Computed values

Crystal & Case & Functional & Remark & Result \\
\hline
elementary step CH$_3$CH$_2$C(O)CHCHCHCH* + O* → CH$_3$CH$_2$C(O)CHCHCCH* + OH* on Mo(110) & - & harmonic transition-state theory on optB88-vdW//rev-vdW-DF2 & the same calculation in rev-vdW-DF2 missed its lab check on barriers & log10 of the site-normalized forward rate constant in s⁻¹ at unit coverages, 200 °C -3.4; log10 of the site-normalized forward rate constant in s⁻¹ at unit coverages, 300 °C -0.5; log10 of the site-normalized forward rate constant in s⁻¹ at unit coverages, 400 °C 1.6; log10 of the reverse rate constant in s⁻¹ at 300 °C, per site at unit coverages 3.5 \\
SiF$_3$CH$_3$(a) → CH$_3$(a) + SiF$_3$(a) on the iridium (111) surface & - & harmonic transition-state theory on r2SCAN+rVV10//rev-vdW-DF2 & the same calculation in rev-vdW-DF2 missed its lab check on barriers; a much lower path may exist; DFT didn't follow the whole path & base-10 logarithm of the forward reaction rate constant in s⁻¹ at 200 °C 0.8; base-10 logarithm of the forward reaction rate constant in s⁻¹ at 300 °C 2.6; base-10 logarithm of the forward reaction rate constant in s⁻¹ at 400 °C 3.9; log10 of the reverse rate constant in s⁻¹ at 300 °C, per site at unit coverages -5.1; log10 of the reactive uptake coefficient per gas-surface collision at T = 300 °C -9.3 \\
reaction AlCpCl2* → AlCl2* + (Cp)* on Al/Co-terminated CoAl(110) & - & harmonic transition-state theory on optB88-vdW//rev-vdW-DF2 & the same calculation in rev-vdW-DF2 missed its lab check on barriers & base-10 logarithm of the forward reaction rate constant in s⁻¹ at 200 °C 7.4; base-10 logarithm of the forward reaction rate constant in s⁻¹ at 300 °C 8.5; base-10 logarithm of the forward reaction rate constant in s⁻¹ at 400 °C 9.3; log10 of the reverse rate constant in s⁻¹ at 300 °C, per site at unit coverages 10.5; log10 of the reactive uptake coefficient per gas-surface collision at T = 300 °C 0.0 \\
CoCl* + * → Co* + Cl* on Co(0001), with * a surface site & - & harmonic transition-state theory on rev-vdW-DF2 & this method missed its lab check on barriers; the saddle has no imaginary mode on a rigid slab & base-10 logarithm of the forward reaction rate constant in s⁻¹ at 200 °C 10.5; base-10 logarithm of the forward reaction rate constant in s⁻¹ at 300 °C 10.8; base-10 logarithm of the forward reaction rate constant in s⁻¹ at 400 °C 11.0; log10 of the reverse rate constant in s⁻¹ at 300 °C, per site at unit coverages 10.1 \\
dissociation of Ta(NH$_3$)Cl* into Ta(NH$_3$)* and Cl* on N-terminated ε-TaN(10$\bar{1}$1) & - & harmonic transition-state theory on r2SCAN+rVV10//rev-vdW-DF2 & the same calculation in rev-vdW-DF2 missed its lab check on barriers & base-10 logarithm of the forward reaction rate constant in s⁻¹ at 200 °C 6.1; base-10 logarithm of the forward reaction rate constant in s⁻¹ at 300 °C 7.2; base-10 logarithm of the forward reaction rate constant in s⁻¹ at 400 °C 8.0; log10 of the reverse rate constant in s⁻¹ at 300 °C, per site at unit coverages 8.4 \\
reaction MoF5* + SiH3* → MoF4* + SiH3F* on Si-terminated hexagonal MoSi2(10-11) & - & harmonic transition-state theory on r2SCAN+rVV10//rev-vdW-DF2 & the same calculation in rev-vdW-DF2 missed its lab check on barriers; the surface itself rearranges; the barrier may be too low, as DFT didn't follow the whole path & log10 of the site-normalized forward rate constant in s⁻¹ at unit coverages, 200 °C -0.1; log10 of the site-normalized forward rate constant in s⁻¹ at unit coverages, 300 °C 2.3; log10 of the site-normalized forward rate constant in s⁻¹ at unit coverages, 400 °C 4.0; log10 of the reverse rate constant in s⁻¹ at 300 °C, per site at unit coverages 5.2 \\
surface reaction H$_2$O_ads + F_ads → HF_ads + OH_ads on Si-terminated tetragonal WSi$_2$(112) & - & harmonic transition-state theory on RPBE//rev-vdW-DF2 & the surface itself rearranges & log10 of the site-normalized forward rate constant in s⁻¹ at unit coverages, 200 °C 5.0; log10 of the site-normalized forward rate constant in s⁻¹ at unit coverages, 300 °C 6.1; log10 of the site-normalized forward rate constant in s⁻¹ at unit coverages, 400 °C 6.8; log10 of the reverse rate constant in s⁻¹ at 300 °C, per site at unit coverages 9.1 \\
reaction Rh(C2H4)2(Cp)* → Rh(C2H4)(Cp)* + C2H4* on Si-terminated MnP-type RhSi(011) (axes b < a < c) & - & harmonic transition-state theory on optB88-vdW//rev-vdW-DF2 & the same calculation in rev-vdW-DF2 missed its lab check on barriers & base-10 logarithm of the forward reaction rate constant in s⁻¹ at 200 °C 10.0; base-10 logarithm of the forward reaction rate constant in s⁻¹ at 300 °C 10.8; base-10 logarithm of the forward reaction rate constant in s⁻¹ at 400 °C 11.3; log10 of the reverse rate constant in s⁻¹ at 300 °C, per site at unit coverages -3.6; log10 of the reactive uptake coefficient per gas-surface collision at T = 300 °C 0.0 \\
SiCl$_3$N(CH$_3$)$_2$(ads) → N(CH$_3$)$_2$(ads) + SiCl$_3$(ads) on mixed-terminated (Ni/Si) NiSi(111) & - & harmonic transition-state theory on RPBE//rev-vdW-DF2 & only an estimate, as no saddle converged; further bonds break past the saddle; the reactant is unbound in this method, so this means little & base-10 logarithm of the forward reaction rate constant in s⁻¹ at 200 °C 3.7; base-10 logarithm of the forward reaction rate constant in s⁻¹ at 300 °C 5.3; base-10 logarithm of the forward reaction rate constant in s⁻¹ at 400 °C 6.5 \\
elementary step CH$_3$C(O)NCH$_2$* + * → CH$_3$C(O)NCH* + H* on Ni(111) & - & harmonic transition-state theory on RPBE//rev-vdW-DF2 & - & base-10 logarithm of the forward reaction rate constant in s⁻¹ at 200 °C 6.1; base-10 logarithm of the forward reaction rate constant in s⁻¹ at 300 °C 7.3; base-10 logarithm of the forward reaction rate constant in s⁻¹ at 400 °C 8.2; log10 of the reverse rate constant in s⁻¹ at 300 °C, per site at unit coverages 7.8; log10 of the reactive uptake coefficient per gas-surface collision at T = 300 °C -4.6 \\
Co(CO)$_2$(NO)(ads) → Co(CO)$_2$(ads) + NO(ads) on mixed-terminated (Co/Si) CoSi(100) & - & harmonic transition-state theory on RPBE//rev-vdW-DF2 & no saddle was found on the path & base-10 logarithm of the forward reaction rate constant in s⁻¹ at 200 °C 11.8; base-10 logarithm of the forward reaction rate constant in s⁻¹ at 300 °C 12.2; base-10 logarithm of the forward reaction rate constant in s⁻¹ at 400 °C 12.5; log10 of the reverse rate constant in s⁻¹ at 300 °C, per site at unit coverages 10.3 \\
c-[C(C(CH$_3$)$_2$)CHCHC(CH$_2$)CHCH]* → c-[C(C(CH$_2$)(CH$_3$))CHCHC(CH$_2$)CHCH]* + H* on Ru(0001) & - & harmonic transition-state theory on r2SCAN+rVV10//rev-vdW-DF2 & the same calculation in rev-vdW-DF2 missed its lab check on barriers & base-10 logarithm of the forward reaction rate constant in s⁻¹ at 200 °C 9.1; base-10 logarithm of the forward reaction rate constant in s⁻¹ at 300 °C 9.8; base-10 logarithm of the forward reaction rate constant in s⁻¹ at 400 °C 10.3; log10 of the reverse rate constant in s⁻¹ at 300 °C, per site at unit coverages 3.7; log10 of the reactive uptake coefficient per gas-surface collision at T = 300 °C 0.0 \\
cleavage of Ti(CH$_3$)Cl$_2$* into TiCl$_2$* and CH$_3$* on γ-TiAl(110) terminated by Al & - & harmonic transition-state theory on RPBE//rev-vdW-DF2 & may include the slab's own magnetism; the saddle has no imaginary mode on a rigid slab; the saddle is mainly another motion than the bond's breaking & base-10 logarithm of the forward reaction rate constant in s⁻¹ at 200 °C 5.2; base-10 logarithm of the forward reaction rate constant in s⁻¹ at 300 °C 6.6; base-10 logarithm of the forward reaction rate constant in s⁻¹ at 400 °C 7.5; log10 of the reverse rate constant in s⁻¹ at 300 °C, per site at unit coverages 5.7 \\
reaction Ru(acac)2(CO)2* → Ru(CH3C(O)CC(CH3)O)(acac)(CO)2* + H* on Ru/Si-terminated CsCl-type RuSi(110) & acac: acetylacetonate & harmonic transition-state theory on RPBE//rev-vdW-DF2 & the reactant is unbound in this method, so this means little & base-10 logarithm of the forward reaction rate constant in s⁻¹ at 200 °C -5.8; base-10 logarithm of the forward reaction rate constant in s⁻¹ at 300 °C -2.8; base-10 logarithm of the forward reaction rate constant in s⁻¹ at 400 °C -0.6 \\
reaction Ni(tmeda)Cl2* → Ni(CH3N(CH3)CH2CHN(CH3)CH3)Cl2* + H* on Ni-terminated δ-Ni2Si(100) (axes b < a < c) & tmeda: tetramethylethylenediamine & harmonic transition-state theory on r2SCAN+rVV10//rev-vdW-DF2 & the same calculation in rev-vdW-DF2 missed its lab check on barriers; may be bound too weakly, as this method favours another spin & base-10 logarithm of the forward reaction rate constant in s⁻¹ at 200 °C 6.9; base-10 logarithm of the forward reaction rate constant in s⁻¹ at 300 °C 8.2; base-10 logarithm of the forward reaction rate constant in s⁻¹ at 400 °C 9.2; log10 of the reverse rate constant in s⁻¹ at 300 °C, per site at unit coverages -1.4; log10 of the reactive uptake coefficient per gas-surface collision at T = 300 °C 0.0 \\
surface reaction SiCl$_3$I(a) → SiCl$_3$(a) + I(a) on the Si termination of TiSi(210) (unit cell axes b < c < a) & - & harmonic transition-state theory on r2SCAN+rVV10//rev-vdW-DF2 & the same calculation in rev-vdW-DF2 missed its lab check on barriers & base-10 logarithm of the forward reaction rate constant in s⁻¹ at 200 °C 10.0; base-10 logarithm of the forward reaction rate constant in s⁻¹ at 300 °C 10.4; base-10 logarithm of the forward reaction rate constant in s⁻¹ at 400 °C 10.7; log10 of the reverse rate constant in s⁻¹ at 300 °C, per site at unit coverages -3.7; log10 of the reactive uptake coefficient per gas-surface collision at T = 300 °C -0.1 \\
cyclo[CH$_2$CH$_2$CH$_2$CH$_2$CH]* ⟶ cyclo[CH$_2$CH$_2$CH$_2$CHCH]* + H* on Mo$_3$Si(110) with Si termination & - & harmonic transition-state theory on RPBE//rev-vdW-DF2 & - & base-10 logarithm of the forward reaction rate constant in s⁻¹ at 200 °C 1.4; base-10 logarithm of the forward reaction rate constant in s⁻¹ at 300 °C 3.4; base-10 logarithm of the forward reaction rate constant in s⁻¹ at 400 °C 4.8; log10 of the reverse rate constant in s⁻¹ at 300 °C, per site at unit coverages 10.2 \\
elementary step BI$_2$* + * → BI* + I* on Cu(111) & - & harmonic transition-state theory on optB88-vdW//rev-vdW-DF2 & the same calculation in rev-vdW-DF2 missed its lab check on barriers; no saddle, as the path falls straight to the products & base-10 logarithm of the forward reaction rate constant in s⁻¹ at 200 °C 12.1; base-10 logarithm of the forward reaction rate constant in s⁻¹ at 300 °C 12.1; base-10 logarithm of the forward reaction rate constant in s⁻¹ at 400 °C 12.1; log10 of the reverse rate constant in s⁻¹ at 300 °C, per site at unit coverages 6.8 \\
Ni(TMEDA)Cl$_2$* conversion to Ni(TMEDA)Cl* by reaction with AlH$_3$* (by-product AlH$_3$Cl*) on the Al/Ni-terminated NiAl(110) slab & tmeda: tetramethylethylenediamine & harmonic transition-state theory on rev-vdW-DF2 & this method missed its lab check on barriers; the saddle has no imaginary mode on a rigid slab; further bonds break past the saddle & log10 of the site-normalized forward rate constant in s⁻¹ at unit coverages, 200 °C 12.7; log10 of the site-normalized forward rate constant in s⁻¹ at unit coverages, 300 °C 12.8; log10 of the site-normalized forward rate constant in s⁻¹ at unit coverages, 400 °C 12.8; log10 of the reverse rate constant in s⁻¹ at 300 °C, per site at unit coverages -0.3 \\
cleavage of adsorbed SiHCl into adsorbed SiCl and one H adatom on the Si-terminated (021) face of TiSi$_2$ in the C49 structure (lattice constants ordered a < c < b) & - & harmonic transition-state theory on RPBE//rev-vdW-DF2 & - & base-10 logarithm of the forward reaction rate constant in s⁻¹ at 200 °C 10.4; base-10 logarithm of the forward reaction rate constant in s⁻¹ at 300 °C 10.9; base-10 logarithm of the forward reaction rate constant in s⁻¹ at 400 °C 11.2; log10 of the reverse rate constant in s⁻¹ at 300 °C, per site at unit coverages 6.9 \\
the reaction Al(N(CH3)2)2(acac)* → Al(N(CH3)2)2* + acac* on Al/Rh-terminated RhAl(110) & acac: acetylacetonate & harmonic transition-state theory on r2SCAN+rVV10//rev-vdW-DF2 & the same calculation in rev-vdW-DF2 missed its lab check on barriers; the saddle has no imaginary mode on a rigid slab; the barrier may be too low, as DFT didn't follow the whole path; a much lower path may exist & base-10 logarithm of the forward reaction rate constant in s⁻¹ at 200 °C -0.4; base-10 logarithm of the forward reaction rate constant in s⁻¹ at 300 °C 2.3; base-10 logarithm of the forward reaction rate constant in s⁻¹ at 400 °C 4.1; log10 of the reverse rate constant in s⁻¹ at 300 °C, per site at unit coverages 6.2; log10 of the reactive uptake coefficient per gas-surface collision at T = 300 °C 0.0 \\
surface reaction COOH_ads → CO_ads + OH_ads on Mo$_5$Si$_3$(110), Si termination & - & harmonic transition-state theory on rev-vdW-DF2 & this method missed its lab check on barriers & base-10 logarithm of the forward reaction rate constant in s⁻¹ at 200 °C 9.3; base-10 logarithm of the forward reaction rate constant in s⁻¹ at 300 °C 10.0; base-10 logarithm of the forward reaction rate constant in s⁻¹ at 400 °C 10.5; log10 of the reverse rate constant in s⁻¹ at 300 °C, per site at unit coverages 0.1 \\
elementary step O$_3$* + * → O$_2$* + O* on Rh(211) & - & harmonic transition-state theory on r2SCAN+rVV10//rev-vdW-DF2 & the same calculation in rev-vdW-DF2 missed its lab check on barriers; it probably has a faster way to split; no saddle, as the path falls straight to the products; the slab's lower magnetic state isn't used & base-10 logarithm of the forward reaction rate constant in s⁻¹ at 200 °C 13.0; base-10 logarithm of the forward reaction rate constant in s⁻¹ at 300 °C 13.1; base-10 logarithm of the forward reaction rate constant in s⁻¹ at 400 °C 12.9; log10 of the reverse rate constant in s⁻¹ at 300 °C, per site at unit coverages -11.6; log10 of the reactive uptake coefficient per gas-surface collision at T = 300 °C 0.0 \\
the reaction C2H5* → C2H4* + H* on Si/Ti-terminated Ti5Si3(0001) & - & harmonic transition-state theory on rev-vdW-DF2 & this method missed its lab check on barriers; the program warned about an electronic state; the barrier may be too low, as DFT didn't follow the whole path & base-10 logarithm of the forward reaction rate constant in s⁻¹ at 200 °C 5.2; base-10 logarithm of the forward reaction rate constant in s⁻¹ at 300 °C 6.5; base-10 logarithm of the forward reaction rate constant in s⁻¹ at 400 °C 7.5; log10 of the reverse rate constant in s⁻¹ at 300 °C, per site at unit coverages -0.5 \\